Computed values

formula  space group  method  remark  result
Zn2PbSiN4  Pm  HSE12  -  theoretical band gap 0.74 eV
RhNiHg2  P4/mmm  MACE-MPA-0 (machine-learned potential)  doubtful: it relaxed to a cell whose proportions differ from the given one's by over 8%  lowest optical phonon at the zone centre (negative if imaginary) 49.18 cm⁻¹